[DD-PBE0 on HSE06 geometries] monoclinic zirconium(IV) oxide, substitutional nitrogen on the oxygen site neighboring substitutional nitrogen on the oxygen site, charge +1, spin 1/2, on the O site with 3 Zr at a mean 2.09 Å and the O site with 3 Zr at a mean 2.09 Å, about C1 symmetry, nucleus: Zr with 5 O at 2.10 to 2.19 Å and 2 N at 2.11 to 2.21 Å, 2.11 Å from the atom with the most spin (remark: the isotropic part lacks core polarization): anisotropic component (A∥ − A_iso)/2 of the ⁹¹Zr hyperfine tensor = -1.61 MHz